Calculated properties

[DFT-PBEsol] Cd-doped wurtzite ZnO with Cd on 8.33% of cation sites, (0001) film at -2% biaxial strain, one quasi-random Zn44Cd4O48 cell (remark: not checked against measurements): lattice parameter a = 3.194 Å, unit-cell edge c = 5.360 Å
[DFT-r2SCAN] AlN, layered hexagonal, buckling suppressed by constraint, cation-site dopants In (4.17%) and Lu (4.17%), stress-free, one quasi-random Al44In2Lu2N48 cell (remark: not checked against measurements): lattice parameter a = 3.336 Å, unit-cell edge c = 4.226 Å
[DFT (LDA)] polar orthorhombic (Pca21) ZrO2 with Sn on 6.25% of the cation sites, (111) film at -2% biaxial strain, one quasi-random Zr30Sn2O64 cell (remark: not checked against measurements): lattice parameter a = 5.172 Å, lattice constant b = 4.976 Å, unit-cell edge c = 4.997 Å